Formula & Space group & Case & Method & Remark & Result \\
\hline
Si2CN4 & Aea2 & Y on Si's site, with chemical potentials relative to the elements of -5.13 eV for Y and -2.98 eV for Si & r2SCAN with HSE06 band edges & the host itself is unstable; the chemical potentials are unsure; not converged with the cell's size; not checked against measurements & E_form at the VBM (q = +2) 2.95 eV; E_form at the VBM (q = -1) 5.08 eV; defect formation energy at mid-gap 2.20 eV \\
bixbyite Dy2O3 & - & As_{i} defect, in the growth that favours it most, with chemical potentials relative to the elements of 0 eV for As & r2SCAN with HSE06 band edges & a lower state may be missing; the guest's 4f shell is frozen; not checked against measurements & E_form at the VBM (q = +2) -0.92 eV; E_form at the VBM (q = +1) 1.39 eV \\
tetragonal ordered Mg0.5Zn0.5Se & P-4m2 & Au_{Mg} defect, an ordered alloy, in the growth that favours it most, with chemical potentials relative to the elements of 0 eV for Au and -2.77 eV for Mg & r2SCAN+rVV10 with HSE06 band edges & not checked against measurements & E_form at the VBM (q = -1) 2.48 eV; defect formation energy at mid-gap 1.01 eV \\
ZnTe & - & Mn_{i} defect, in the growth that favours it most, with chemical potentials relative to the elements of -0.28 eV for Mn & r2SCAN+rVV10 with HSE06 band edges & a lower state may be missing; the guest may have taken a host atom's site; not checked against measurements & E_form at the VBM (q = +1) 0.76 eV; E_form at the VBM (q = 0) 2.17 eV; defect formation energy at mid-gap 1.93 eV \\
wurtzite BeO & P6_3mc & Pd_{i} defect, in the growth that favours it most, with chemical potentials relative to the elements of 0 eV for Pd & r2SCAN with HSE06 band edges & a lower state may be missing; not checked against measurements & E_form at the VBM (q = +1) 6.73 eV; E_form at the VBM (q = 0) 10.91 eV; E_form at the VBM (q = -1) 18.85 eV; E_form at the VBM (q = -2) 25.85 eV; defect formation energy at mid-gap 10.91 eV \\
B-Nb2O5 & C2/c & Cr_{i} defect, in the growth that favours it most, with chemical potentials relative to the elements of -1.45 eV for Cr & r2SCAN with HSE06 band edges & a lower state may be missing; not checked against measurements & E_form at the VBM (q = +3) -9.58 eV; E_form at the VBM (q = +2) -5.99 eV; E_form at the VBM (q = +1) -2.37 eV; defect formation energy at mid-gap -3.48 eV \\
cubic ordered Mg0.25Zn0.75Se & P-43m & C_{Se} defect, an ordered alloy, with the pure elements as reservoirs & HSE06 & not checked against measurements & E_form at the VBM (q = -2) 9.10 eV \\
tetragonal ordered In0.5Al0.5P & P-4m2 & C_{P} defect, in the growth that favours it most, with chemical potentials relative to the elements of 0 eV for C and -0.76 eV for P & r2SCAN with HSE06 band edges & not checked against measurements & E_form at the VBM (q = -1) 2.83 eV; defect formation energy at mid-gap 1.70 eV \\